Calculated properties

Within r2SCAN-D4/SMD//B3LYP-D4, the aqueous cleavage of the Si-N bond of Si(NHSiH3)3-NH2 (a cluster model of silicon nitride) by F⁻ (3 further explicit waters, etchant at 1 mol/L, associative path) (remark: this method missed its lab check; the change with temperature is unreliable; ωB97M-V's Si-N barriers are far below those from measured etch rates) is found to have a log₁₀(k_TST/s⁻¹) per bond (80 °C, [etchant] = 1 M) of 3.6.
the aqueous cleavage of the Hf-N bond of Hf(NH2)3-NHHf(NH2)3 (a cluster model of a nitrogen-rich nitride of Hf) by HF with H3O⁺ (3 further explicit waters, etchant at 1 mol/L, its parts already together, a path on which the metal first binds the new group) was studied in r2SCAN-D4/SMD//B3LYP-D4 (remark: this method missed its lab check; the change with temperature is unreliable; the metal has fewer neighbors than in many solids, so may react far more easily than its film; the metal may hold too few waters; ωB97M-V's barriers on metals are below measured ones; forms with a further bridge, which can be much lower, were left out), where its log10 of the per-bond transition state theory rate in s⁻¹ at 80 °C with 1 M preformed etchant complex equals 7.3.
Within PBE0-D3(BJ)/SMD//B3LYP-D4, the reaction in which HF cleaves the Hf–N bond of Hf(OH)3-NHHf(OH)3, a model fragment of an oxidised hafnium nitride surface, in an aqueous medium (3 further explicit waters, etchant at 1 mol/L, a path on which the metal first binds the new group) (remark: this method missed its lab check; the change with temperature is unreliable; rough, as its top isn't a saddle; the metal has fewer neighbors than in many solids, so may react far more easily than its film; the metal may hold too few waters; ωB97M-V's barriers on metals are below measured ones; forms with a further bridge, which can be much lower, were left out) is found to have a log₁₀(k_TST/s⁻¹) per bond (80 °C, [etchant] = 1 M) of 6.8.
the aqueous Ge(OH)F2-OGe(OH)3 + HF + H3O⁺ reaction (Ge–O cleavage, GeO2 cluster model) (3 further explicit waters, etchant at 1 mol/L, its parts already together, associative path) was studied in PBE0-D3(BJ)/SMD//B3LYP-D4 (remark: this method missed its lab check; the change with temperature is unreliable), where its log10 of the per-bond transition state theory rate in s⁻¹ at 80 °C with 1 M preformed etchant complex equals 7.3.
the aqueous oxidation of the Si-Si bond of SiF-Si at a corner of a ten-atom cage cut from silicon and capped with H, as on a (111) face (a cluster model of silicon) by peracetic acid (3 further explicit waters, etchant at 1 mol/L, multistep oxidation) was studied in ωB97M-V/C-PCM//B3LYP-D4 (remark: this method missed its lab check; the change with temperature is unreliable), where its log₁₀(k_TST/s⁻¹) per bond (80 °C, [etchant] = 1 M) equals -4.6.
Within LC-ωPBE-D3(BJ)/SMD//B3LYP-D4, the splitting of the germanium–hydrogen bond of Ge(SiH3)2(OH)–H (a cluster mimicking SiGe) by HF dissolved in water (3 further explicit waters, etchant at 1 mol/L, associative path) (remark: this method missed its lab check; the change with temperature is unreliable; ωB97M-V's barriers for Ge and SiGe are far above those from measured etch rates) is found to have a log₁₀(k_TST/s⁻¹) per bond (80 °C, [etchant] = 1 M) of -7.6.
Within ωB97M-V/C-PCM//B3LYP-D4, Sn-O bond breaking by H2O in the water-solvated Sn(OH)3-OSn(OH)3 cluster model of SnO2 (1 further explicit water, in pure water, hydrolysis) (remark: this method missed its lab check; the change with temperature is unreliable; the metal has fewer neighbors than in many solids, so may react far more easily than its film; the metal may hold too few waters; ωB97M-V's barriers on metals are below measured ones; forms with a further bridge, which can be much lower, were left out) is found to have a log₁₀(k_TST/s⁻¹) per bond (pure H₂O, 80 °C) of 6.4 and a log₁₀(k_TST/s⁻¹) per bond (pure H₂O, 160 °C) of 7.7.
Within PBE0-D3(BJ)/SMD//B3LYP-D4, the aqueous cleavage of the Sn-O bond of Sn(OH)3-OGa(OH)2(H2O) (a cluster model of an oxide of In, Ga, Zn or Sn, such as IGZO or ITO) by H2O2 (keeping its O-O bond) (3 further explicit waters, etchant at 1 mol/L, a path on which the metal first binds the new group) (remark: this method missed its lab check; the change with temperature is unreliable; the metal has fewer neighbors than in many solids, so may react far more easily than its film; the metal may hold too few waters; ωB97M-V's barriers on metals are below measured ones; forms with a further bridge, which can be much lower, were left out) is found to have a log₁₀(k_TST/s⁻¹) per bond (80 °C, [etchant] = 1 M) of 6.0.
Within PBE0-D3(BJ)/SMD//B3LYP-D4, the aqueous cleavage of the Si-O bond of Si(OH)3-OSiH3 (a cluster model of SiO2) by OH⁻ (3 further explicit waters, etchant at 1 mol/L, associative path) (remark: this method missed its lab check; the change with temperature is unreliable) is found to have a log₁₀(k_TST/s⁻¹) per bond (80 °C, [etchant] = 1 M) of 3.2.
the aqueous cleavage of the Si-O bond of Si(OSiH3)2F-OSiH3 (a cluster model of SiO2) by HF with H3PO4 (3 further explicit waters, etchant at 1 mol/L, its parts already together, associative path) was studied in PBE0-D3(BJ)/SMD//B3LYP-D4 (remark: this method missed its lab check; the change with temperature is unreliable), where its log10 of the per-bond transition state theory rate in s⁻¹ at 80 °C with 1 M preformed etchant complex equals 1.5 and its log10 of the per-bond transition state theory rate in s⁻¹ at 160 °C with 1 M preformed etchant complex equals 1.5.
Within ωB97M-V/C-PCM//B3LYP-D4, the cleavage of the B–O bond in the borosilicate glass model cluster B(OH)2-OSi(OH)3 by aqueous HF (3 further explicit waters, etchant at 1 mol/L, associative path) (remark: this method missed its lab check; the change with temperature is unreliable) is found to have a log₁₀(k_TST/s⁻¹) per bond (80 °C, [etchant] = 1 M) of 3.8.
Within PBE0-D3(BJ)/SMD//B3LYP-D4, the aqueous cleavage of the Ge-Ge bond of Ge(GeH3)(OH)2-GeH3 (a cluster model of germanium) by water (helped by F⁻) (3 further explicit waters, etchant at 1 mol/L, direct path with no adduct) (remark: this method missed its lab check; the change with temperature is unreliable; ωB97M-V's barriers for Ge and SiGe are far above those from measured etch rates) is found to have a log₁₀(k_TST/s⁻¹) per bond (80 °C, [etchant] = 1 M) of -5.4.
the aqueous cleavage of the Si-O bond of Si(OSiH3)2(SiH3)-OSiH3 (a cluster model of silicon's native oxide) by water (helped by H3PO4) (3 further explicit waters, etchant at 1 mol/L, direct path with no adduct) was studied in ωB97M-V/C-PCM//B3LYP-D4 (remark: this method missed its lab check; the change with temperature is unreliable), where its log₁₀(k_TST/s⁻¹) per bond (80 °C, [etchant] = 1 M) equals -4.4 and its log₁₀(k_TST/s⁻¹) per bond (160 °C, [etchant] = 1 M) equals -3.3.
Within ωB97M-V/C-PCM//B3LYP-D4, the aqueous cleavage of the Si-Si bond of SiF-Si across the dimer of a nine-atom cage cut from Si(100) and capped with H (a cluster model of silicon) by HF (3 further explicit waters, etchant at 1 mol/L, associative path) (remark: this method missed its lab check; the change with temperature is unreliable) is found to have a log₁₀(k_TST/s⁻¹) per bond (80 °C, [etchant] = 1 M) of -1.0.
the Si-N cleavage reaction in silicon nitride wet etching by aqueous NH2O⁻ (model cluster Si(NH2)3-NH2) (3 further explicit waters, etchant at 1 mol/L, associative path) was studied in r2SCAN-D4/SMD//B3LYP-D4 (remark: this method missed its lab check; the change with temperature is unreliable; ωB97M-V's Si-N barriers are far below those from measured etch rates), where its log₁₀(k_TST/s⁻¹) per bond (80 °C, [etchant] = 1 M) equals 3.9.
Within PBE0-D3(BJ)/SMD//B3LYP-D4, the aqueous cleavage of the Si-N bond of Si(OSiH3)(NH2)2-NHSiH3 (a cluster model of silicon oxynitride) by water (3 further explicit waters, in pure water, associative path) (remark: this method missed its lab check; the change with temperature is unreliable; ωB97M-V's Si-N barriers are far below those from measured etch rates) is found to have a log₁₀(k_TST/s⁻¹) per bond (pure H₂O, 80 °C) of 0.4 and a log₁₀(k_TST/s⁻¹) per bond (pure H₂O, 160 °C) of 1.0.